- AlGa₂P₃ (P3m1), (0001) in-plane biaxial strain of -1.2%: GFN1-xTB (tight binding) (remark: without LO-TO splitting) highest phonon wavenumber at q = 0 (without LO–TO splitting) 401 cm⁻¹